| formula | functional | remark | 200 °C forward rate constant, log10(k/s⁻¹) | 300 °C forward rate constant, log10(k/s⁻¹) | 400 °C forward rate constant, log10(k/s⁻¹) | log10 of the site-normalized backward rate constant in s⁻¹ at unit coverages, 300 °C | reactive sticking coefficient at 300 °C (log10) |
|---|---|---|---|---|---|---|---|
| elementary step CH₃CH₂I* + * → C₂H₅* + I* on Mo(110) | harmonic transition-state theory on r²SCAN+rVV10//rev-vdW-DF2 | the same calculation in rev-vdW-DF2 missed its lab check on barriers | 10.9 | 11.3 | 11.6 | -8.3 | 0.0 |